At the PBEsol+SOC level, C15 YbCo2 (+3% (001) biaxial strain) (remark: 4f moments left out) shows a net spin moment of 0.83 μB/atom.
At the r²SCAN+rVV10 level, Sc2Mn2RuSn (C2/m) shows a net spin moment of 1.18 μB/atom.